Simulation summary

* decomposition of CH3CCHC(CH2)O* to CH3CCHCCH2* and O* on the Sc/Si-terminated (010) surface of ScSi indexed with c < a < b: optB88-vdW//rev-vdW-DF2 (remark: the same calculation in rev-vdW-DF2 missed its lab check) activation energy (Ea) relative to the adsorbed reactant state 0.94 eV
* amorphous InGaZnO_x (In/Ga/Zn molar ratio 1/3/6), O atom (bonded to 2 Ga and 2 Zn at 1.92 to 2.03 Å), defect-free, melt-quenched sample 3: HSE06 on r²SCAN geometries (remark: such values missed their lab check; a learned potential made the glass) C_Q (e²qQ/h) of ¹⁷O -2.03 MHz